At the DFT (r2SCAN) level, C-site N at an a-type TED in hexagonal silicon carbide [#186] (4H polytype, Burgers vector 1/3⟨11-20⟩, line along [0001], glide plane (1-100), lowest core structure found, one defect per 10.1 Å of line) (remark: this method missed its lab check in Si; may not be converged with the cell's size; a better reconstructed core would probably bind less) shows a binding energy to the dislocation (positive = attractive) for a mid-gap Fermi level, charge state -1 at the core and +1 in the bulk of 2.36 eV and a defect–dislocation binding energy for q = +1, positive for attraction of 1.65 eV. At the HSE06 on r2SCAN geometries level, B_i at the 30° Shockley partial in cubic silicon [#227] (Burgers vector 1/6⟨112⟩, line along ⟨110⟩, glide plane (111), core structure: glide set, with its core atoms paired along the line, one defect per 15.4 Å of line) (remark: the same calculation in r2SCAN missed its lab check) shows a binding energy to the dislocation (positive = attractive) for a mid-gap Fermi level, charge state 0 at the core and +1 in the bulk of 0.96 eV, a defect–dislocation binding energy for q = +1, positive for attraction of 0.80 eV and a defect–dislocation binding energy for q = -1, positive for attraction of 1.56 eV.